Compound, System, Functional, Remark, ⁹¹Zr principal hyperfine coupling constant of smallest magnitude [MHz], ⁹¹Zr principal hyperfine coupling constant of intermediate magnitude [MHz], ⁹¹Zr principal hyperfine coupling constant of largest magnitude [MHz]
m-zirconia, "H–H defect pair (Hᵢ–Hᵢ), charge +1, spin 1/2, about C1 symmetry, nucleus: Zr with 7 O at 2.13 to 2.25 Å and 1 H at 2.39 Å, with the most spin", HSE06 hybrid DFT, "hardly checked against measurements for such a metal; this charge is never the stable one; much of the isotropic part may be the PAW potential's error; the isotropic part is numerically unsure by about 3 MHz; the orbital term is left out, and may be large; the isotropic part lacks core polarization", 41.4, 66.0, 81.7